{"formula": "ordered PdGe0.5Si0.5", "sg": "P21/m", "xc": "DFT (PBEsol)", "heat of formation [eV per atom]": -0.6}